Task: estimate the r2SCAN's bands fitted to HSE06's (with spin-orbit coupling) result for triclinic bismuth(III) azide (Bi(N₃)₃) (space group P-1, No. 2).
Answer: electronic band gap used (HSE06 hybrid functional, spin-orbit effects included) 2.64 eV

Task: estimate the r2SCAN's bands fitted to HSE06's (with spin-orbit coupling) result for kesterite-type ZnCu₂SiTe₄ (temperature: 600, bands: hse06, carriers: electrons, doping: 19).
Answer: electronic band gap used (HSE06 hybrid functional, spin-orbit effects included) 1.08 eV